{"formula": "lone Ir adatom on 1.5% biaxially compressed Cu(100)", "xc": "r2SCAN+rVV10", "shortest distance to an Cu atom at the transition state of the lowest-barrier hop [Å]": 2.30, "hTS of the easiest hop (zero at the clean surface's outermost atom) [Å]": 1.71, "Bader charge in the transition state (TS) of the easiest hop [e]": -0.40, "magnitude of the Hirshfeld atomic spin population N↑ − N↓ of the adatom at the easiest hop's saddle point [Bohr magnetons]": 1.24}